First-principles data

When LaPd2Bi2 in P21/m is calculated with r²SCAN+rVV10, the interband part of Im ε(ω) at a photon energy of 3 eV is 11 and the interband part of Im ε(ω) at a photon energy of 5 eV is 7.9.
When ScZn3 in Cmcm is calculated with DFT (r2SCAN), the interband part of Im ε(ω) at a photon energy of 0.5 eV is 37, the interband part of Im ε(ω) at a photon energy of 0.75 eV is 39, the interband part of Im ε(ω) at a photon energy of 1 eV is 35, the interband part of Im ε(ω) at a photon energy of 1.25 eV is 36, the interband part of Im ε(ω) at a photon energy of 1.5 eV is 28 and the interband part of Im ε(ω) at a photon energy of 2 eV is 21.